DFT results

optB88-vdW//rev-vdW-DF2 predicts that the reaction Ru(dmpd)* → Ru(CH3C(CH2)CHC(CH2)CH2)* + H* on Ru(10-15) (dmpd: 2,4-dimethylpentadienyl) (remark: the same calculation in rev-vdW-DF2 missed its lab check) has a reaction barrier measured from the adsorbed reactant of 0.69 eV.
r2SCAN+rVV10//rev-vdW-DF2 gives transfer of CH₂CHCH₂ from adsorbed Rh(CH₂CHCH₂) to the Rh(111) surface, leaving a Rh adatom (remark: the same calculation in rev-vdW-DF2 missed its lab check; the slab's lower magnetic state isn't used) a reaction barrier measured from the adsorbed reactant of 0.34 eV.
optB88-vdW//rev-vdW-DF2 predicts that dissociation of adsorbed SiH₂OC(CH₃)(CHC(CH₃)(O)) into adsorbed SiHOC(CH₃)(CHC(CH₃)(O)) and an adsorbed H atom on the (111) surface of Mo (remark: the same calculation in rev-vdW-DF2 missed its lab check) has a reaction barrier measured from the adsorbed reactant of 0.24 eV.